Simulation summary

Q: What does TASK on r²SCAN geometries give for silicon-doped GaAlAs$_{2}$ (P-4m2) containing 6.8×10²⁰ cm⁻³ of substitutional Si_As (3.12% of that sublattice) (long-range-ordered alloy, regularly spaced neutral dopants, constrained to the pristine r2SCAN cell, no SO coupling) (remark: not checked against measurements)?
A: The folding-corrected band slope dE/dk at the Fermi surface relative to the undoped band's is 0.95, the fraction of spectral weight remaining in the unfolded band at the Fermi surface (FS) is 86 %, the contribution of silicon orbitals to the band on the Fermi surface (FS) is 7.1 % and the site-projected band weight at the Fermi surface (replaced atom, before doping) is 2.5 %.

Task: estimate the r2SCAN result for silicon-doped GaAlAs$_{2}$ (P-4m2) containing 3.4×10²⁰ cm⁻³ of substitutional Si_Al (3.12% of that sublattice) (long-range-ordered alloy, regularly spaced neutral dopants, constrained to the pristine r2SCAN cell, no SO coupling) (remark: not checked against measurements).
Answer: folding-corrected band slope dE/dk at the Fermi surface relative to the undoped band's 0.99, fraction of spectral weight remaining in the unfolded band at the Fermi surface (FS) 94 %, contribution of silicon orbitals to the band on the Fermi surface (FS) 2.3 % and site-projected band weight at the Fermi surface (replaced atom, before doping) 0.3 %

Task: estimate the r2SCAN result for vanadium-doped SiGe (F-43m) with a dopant concentration of 3.7×10²⁰ atoms/cm³ (1.56% of the silicon replaced) (long-range-ordered alloy, regularly spaced neutral dopants, constrained to the pristine r2SCAN cell, no SO coupling) (remark: not checked against measurements).
Answer: folding-corrected band slope dE/dk at the Fermi surface relative to the undoped band's 0.79, fraction of spectral weight remaining in the unfolded band at the Fermi surface (FS) 81 %, contribution of vanadium orbitals to the band on the Fermi surface (FS) 13 % and site-projected band weight at the Fermi surface (replaced atom, before doping) 0.6 %

Q: What does LAK on r²SCAN geometries give for wurtzite CdSe (P63mc) with Ga on 2.78% of the Cd sites (4.9×10²⁰ cm⁻³) (periodic array of neutral dopants, at the undoped r2SCAN+rVV10 lattice, no spin-orbit coupling) (remark: not checked against measurements)?
A: The folding-corrected band slope dE/dk at the Fermi surface relative to the undoped band's is 0.95, the fraction of spectral weight remaining in the unfolded band at the Fermi surface (FS) is 78 %, the contribution of gallium orbitals to the band on the Fermi surface (FS) is 11 % and the site-projected band weight at the Fermi surface (replaced atom, before doping) is 1.3 %.

Task: estimate the LAK on r²SCAN geometries result for InAlP2 (P-4m2) with Se on 1.56% of the P sites (3.4×10²⁰ cm⁻³) (ordered alloy, periodic array of neutral dopants, at the undoped r2SCAN lattice, no spin-orbit coupling) (remark: not checked against measurements).
Answer: folding-corrected band slope dE/dk at the Fermi surface relative to the undoped band's 0.99, fraction of spectral weight remaining in the unfolded band at the Fermi surface (FS) 91 %, contribution of selenium orbitals to the band on the Fermi surface (FS) 2.4 % and site-projected band weight at the Fermi surface (replaced atom, before doping) 0.6 %

Task: estimate the r2SCAN result for anatase TiO$_{2}$ (I41/amd) with a 3.12% Sn fraction on the Ti sublattice (9.1×10²⁰ cm⁻³) (non-SOC calculation, ordered array of neutral impurities, host at its undoped r2SCAN lattice constants) (remark: not checked against measurements).
Answer: v$_{doped}$/v$_{undoped}$ (conduction band velocity, supercell folding corrected, at the filling level for one electron per dopant) 0.98, Bloch character of the unfolded conduction band at the filling level for one electron per dopant atom 90 %, Sn-derived fraction of the conduction band (CB) at the nominal Fermi level for one electron per impurity 0.0 % and wavefunction weight of the undoped conduction band on the replaced atom, at the nominal Fermi level for one electron per impurity atom 3.0 %

Q: What does r2SCAN give for ZnO (P63mc) with Ti on 6.25% of the Zn sites (2.6×10²¹ cm⁻³) (periodic array of neutral dopants, at the undoped r2SCAN lattice, site symmetry m, no spin-orbit coupling) (remark: not checked against measurements; another form is close in energy, and other methods may prefer it)?
A: The folding-corrected band slope dE/dk at the Fermi surface relative to the undoped band's is 0.94, the fraction of spectral weight remaining in the unfolded band at the Fermi surface (FS) is 88 %, the contribution of titanium orbitals to the band on the Fermi surface (FS) is 8.9 % and the site-projected band weight at the Fermi surface (replaced atom, before doping) is 2.6 %.

Task: estimate the HSE06 on r²SCAN geometries result for Si (Fd-3m) with Se on 0.781% of the Si sites (3.9×10²⁰ cm⁻³) (periodic array of neutral dopants, at the undoped r2SCAN lattice, no spin-orbit coupling) (remark: not checked against measurements; its carriers are neither clearly free nor bound).
Answer: v$_{doped}$/v$_{undoped}$ (conduction band velocity, supercell folding corrected, at the filling level for one electron per dopant) 0.95, Bloch character of the unfolded conduction band at the filling level for one electron per dopant atom 68 %, Se-derived fraction of the conduction band (CB) at the nominal Fermi level for one electron per impurity 3.0 % and wavefunction weight of the undoped conduction band on the replaced atom, at the nominal Fermi level for one electron per impurity atom 0.8 %